Calculated properties

Hf$_{4}$Ni$_{15}$Al (P4/mmm, tetragonal) | DFT (r2SCAN) | total magnetic moment per atom: 0.0 μB/atom
BaAuAlSn$_{2}$ (I4mm, tetragonal) | DFT (r2SCAN) | magnitude of the Al quadrupole coupling constant: 7.66 MHz | highest ν$_{NQR}$(Al): 2.30 MHz | EFG tensor eigenvalue V$_{zz}$ for Sn: -16.4 ×10²¹ V/m² | asymmetry parameter η of the Sn EFG tensor: 0.19
CsK$_{2}$VBr$_{8}$ (P2/m, monoclinic) | r²SCAN+rVV10 | mean Cs Bader volume: 38.2 Å³ | mean K Bader volume: 20.2 Å³ | mean V Bader volume: 9.5 Å³ | mean Br Bader volume: 35.4 Å³
SrVF4 (C2/c) | hybrid DFT (HSE06) | largest sphere-integrated V moment magnitude: 2.25 μ_B
Ni$_{4}$PdPt$_{4}$ (I4/mmm, tetragonal) | DFT (r2SCAN) | ε$_{2}$^inter(0.5 eV): 92 | ε$_{2}$^inter(0.75 eV): 52 | ε$_{2}$^inter(1 eV): 45 | ε$_{2}$^inter(1.25 eV): 40 | ε$_{2}$^inter(1.5 eV): 35 | ε$_{2}$^inter(2 eV): 22
La$_{2}$Pt$_{3}$Zn$_{5}$ (Ibam, orthorhombic) | DFT (r2SCAN) | heat of formation: -0.8 eV atom⁻¹
Ta$_{2}$RhPd (I4/mmm, tetragonal) | DFT (r2SCAN) | modulus of rigidity (G): 80.5 GPa | Young's modulus (Y): 217 GPa | Poisson's ratio: 0.35 | theoretical density: 15 g cm⁻³ | bulk modulus: 240 GPa | Ranganathan–Ostoja-Starzewski anisotropy index: 3.4
Sr₂RhTiO₆ (Fm3̄m, no. 225) | DFT (r2SCAN) | Bader partial charge averaged over Sr sites: 1.64 e | Bader partial charge averaged over Rh sites: 1.66 e | Bader partial charge averaged over Ti sites: 2.30 e | Bader partial charge averaged over O sites: -1.21 e
CoPt$_{4}$Cu (P4/mmm, tetragonal) | DFT (r2SCAN) (remark: metallic, and in good metals electrons carry most of the heat) | K/μ: 2.70 | longitudinal sound velocity: 4.49 km s⁻¹ | speed of sound (transverse waves): 2.23 km s⁻¹ | v$_{m}$: 2.51 km s⁻¹ | Θ$_{D}$: 309 K | amorphous limit of the lattice thermal conductivity: 0.86 W/(m·K)
rock-salt CaTe | r²SCAN+rVV10 | E(VB) − E(VB−1): 0.00 eV
Rb$_{3}$Bi$_{2}$Br$_{9}$ (P2$_{1}$/c, monoclinic) | r²SCAN + SOC | r2SCAN E$_{g}$ w/ SOC: 2.24 eV [expt.: Rb3Bi2Br9 (orthorhombic, Pnma): band gap 2.62 eV]
RbK₂NpCl₆ (P2₁/c, no. 14) | r²SCAN+U | shortest Np–Cl distance: 2.74 angstrom | shortest K–Cl distance: 3.15 angstrom | shortest Rb–Cl distance: 3.16 angstrom
CaLa5Zn4 (P4/mmm) | DFT (r2SCAN) | D(E$_{F}$): 0.89 per eV per atom
Nb4C2SbS (P-6m2) | DFT (r2SCAN) | real relative permittivity (n² − k²) at 633 nm: -8.2 | absorptive part ε$_{2}$ of the complex permittivity for 633 nm light: 20
CaPdGa$_{2}$Al$_{4}$ (P4/mmm, tetragonal) | DFT (r2SCAN) | bulk modulus B$_{0}$: 86 GPa
Y2OsB6 (Pbam) | DFT (r2SCAN) | D(E$_{F}$): 0.069 per eV per atom
Rb$_{4}$NiAs$_{2}$ (R$\bar{3}$m, rhombohedral) | r²SCAN+rVV10 | m$_{e}$* (DOS): 2.9 m_0 | effective density of states at the conduction band edge at room temperature: 1.2e+20 per cm³ | CB1–CB2 separation within the CBM spin channel: 0.12 eV | m$_{h}$*: 5.2 m_0 | DOS effective mass m*$_{DOS}$ (holes): 7.4 m_0 | effective density of states for holes at room temperature: 5e+20 per cm³
Hf$_{2}$CoRh (P4/mmm, tetragonal) | DFT (r2SCAN) | mean Hf Bader volume: 13.7 Å³ | mean Co Bader volume: 17.6 Å³ | mean Rh Bader volume: 21.3 Å³
FeCo$_{4}$ (I4/m, tetragonal) | DFT (r2SCAN) | spectral position of the reflectivity minimum: 570 nm | reflectance at the dip: 46 %
C$_{17}$H$_{15}$NO$_{4}$ (P1, triclinic) | r²SCAN+rVV10 | stiffness coefficient c$_{24}$: -3.9 GPa | stiffness coefficient c$_{25}$: 3.7 GPa | stiffness coefficient c$_{26}$: -3.5 GPa | stiffness coefficient c$_{34}$: -2.5 GPa | stiffness coefficient c$_{35}$: 1.9 GPa | stiffness coefficient c$_{36}$: -1.3 GPa
Y$_{5}$Sb$_{4}$S (I4/m, tetragonal) | r²SCAN+rVV10 | EFG tensor eigenvalue V$_{zz}$ for Sb: -0.71 ×10²¹ V/m² | asymmetry parameter η of the Sb EFG tensor: 0.09 | magnitude of the Sb quadrupole coupling constant: 9.27 MHz | highest ν$_{NQR}$(Sb): 2.78 MHz | EFG tensor eigenvalue V$_{zz}$ for S: 0.84 ×10²¹ V/m² | asymmetry parameter η of the S EFG tensor: 0.00
CaCd2Br6 (C2/m) | r²SCAN+rVV10 | heat of formation: -1.5 eV atom⁻¹
Mg$_{2}$NbGa$_{4}$ (I4/mmm, tetragonal) | DFT (r2SCAN) | spectral position of the reflectivity minimum: 620 nm | reflectance at the dip: 45 %
Ni$_{4}$GeP (Pnma, orthorhombic) | DFT (r2SCAN) | nickel 3d occupation number per atom: 8.9 | centroid of the occupied Ni 3d PDOS (E$_{F}$ = 0): -2.68 eV | germanium 4s occupation number per atom: 1.5 | centroid of the occupied Ge 4s PDOS (E$_{F}$ = 0): -10.17 eV | germanium 4p occupation number per atom: 3.2 | centroid of the occupied Ge 4p PDOS (E$_{F}$ = 0): -4.74 eV
Cu3ScTe3 (R-3) | DFT (r2SCAN) | Bader partial charge averaged over Cu sites: 0.23 e | Bader partial charge averaged over Sc sites: 1.65 e | Bader partial charge averaged over Te sites: -0.77 e
K$_{2}$Cr$_{2}$O$_{7}$ (C2/c, monoclinic) | DFT (r2SCAN) | m$_{e}$* (DOS): 14 m_0 | effective density of states at the conduction band edge at room temperature: 1.4e+21 per cm³ | energy separation to the next conduction band: 0.00 eV | m$_{h}$*: 16 m_0 | DOS effective mass m*$_{DOS}$ (holes): 17 m_0 | effective density of states for holes at room temperature: 1.8e+21 per cm³
LiWBr$_{6}$ (C2/m, monoclinic) | r²SCAN+U+rVV10 | energy above the hull (EAH): 23 meV/atom | theoretical density: 4.93 g cm⁻³
KBr·H$_{2}$O (Pmma, orthorhombic) | r²SCAN+rVV10 | m$_{h}$* (∥ a): 2.7 m_0 | hole mass parallel to the c-axis: 6.9 m_0 | m*$_{h}$,b: 8.1 m_0
RbPuGeSe$_{4}$ (P$\bar{1}$, triclinic) | r²SCAN+rVV10 | total magnetic moment per atom: 0.7 μB/atom
V$_{4}$ZnSnC$_{2}$ (P$\bar{6}$m2, hexagonal) | DFT (r2SCAN) | EFG tensor eigenvalue V$_{zz}$ for Zn: -7.40 ×10²¹ V/m² | asymmetry parameter η of the Zn EFG tensor: 0.03 | magnitude of the Zn quadrupole coupling constant: 21.8 MHz | highest ν$_{NQR}$(Zn): 6.54 MHz | EFG tensor eigenvalue V$_{zz}$ for Sn: -26.4 ×10²¹ V/m² | asymmetry parameter η of the Sn EFG tensor: 0.04
LaY$_{12}$In$_{3}$ (P4/mmm, tetragonal) | DFT (r2SCAN) | mean La Bader volume: 37.7 Å³ | mean Y Bader volume: 25.8 Å³ | mean In Bader volume: 45.4 Å³
Y6Al2ON (Fm-3m) | DFT (r2SCAN) | reflectance at a wavelength of 450 nm: 60 % | reflectance at a wavelength of 550 nm: 56 % | reflectance at a wavelength of 633 nm: 62 % | reflectance at a wavelength of 650 nm: 61 %